First-principles data

formula, case, functional, remark, result
TeO₂ (110) (P4₁2₁2)/MgBr₂ (0001) (P3̄m1) stack, -, r²SCAN+rVV10, -, work of separation 0.16 J/m²; shortest interfacial contact distance 3.40 Å; interface dipole (ID) 0.04 eV
InAs/GaSb₀.₈₇₅As₀.₁₂₅ on GaSb(001), -, HSE06 + spin-orbit coupling, -, conduction band lineup (GaSb0.875As0.125 measured from InAs) 0.710 eV; valence band lineup (InAs measured from GaSb0.875As0.125) -0.535 eV; calculated Eg(InAs) 0.263 eV; calculated Eg(GaAs₀.₁₂₅Sb₀.₈₇₅) 0.438 eV
Bi replacing Ge or Si at the interface between Si₀.₇₅Ge₀.₂₅ and the Si(001) substrate, 0.84×10¹⁴ cm⁻², r²SCAN, the alloy is an ordered stand-in, dopant segregation energy (interface minus Si bulk) -0.04 eV; segregation energy from bulk Si₀.₇₅Ge₀.₂₅ 0.01 eV
"crystalline CrRu electrode on a-ZrO₂, interfacial oxygen 4.5 nm⁻²", -, r²SCAN, a learned potential made the glass; this method failed its lab check, "effective gate work function φm,eff 4.256 eV"
Al₀.₄₃₇₅In₀.₅₆₂₅As/In₀.₅₆₂₅Ga₀.₄₃₇₅As₀.₈₁₂₅P₀.₁₈₇₅ on InP(001), -, HSE06 + spin-orbit coupling, -, conduction band lineup (In0.5625Ga0.4375As0.8125P0.1875 measured from Al0.4375In0.5625As) -0.362 eV; valence band lineup (Al0.4375In0.5625As measured from In0.5625Ga0.4375As0.8125P0.1875) -0.166 eV; calculated Eg(In₀.₅₆₂₅Al₀.₄₃₇₅As) 1.293 eV; calculated Eg(In₀.₅₆₂₅Ga₀.₄₃₇₅As₀.₈₁₂₅P₀.₁₈₇₅) 0.766 eV
P63/mmc Ti2AlN(0001) on Im-3m Fe(111), -, r²SCAN+rVV10, -, work of separation 4.29 J/m²; shortest interfacial contact distance 2.24 Å; work function of Ti₂AlN minus that of Fe 1.08 eV
crystalline Pt3Ta on amorphous HfO2, -, r²SCAN, a learned potential made the glass, vacuum work function of the electrode cleaved from the insulator 4.803 eV; work per unit area to separate the interface without relaxation 3.288 J/m²
WSi₂(110)/Si(111) contact with Ga dopant atoms on interfacial Si sites, 1.95×10¹⁴ cm⁻², HSE06, a nearly equal site gives another shift; an idealized interface; the same calculation in r2SCAN failed its lab check, dopant-induced shift of the electron Schottky barrier 0.35 eV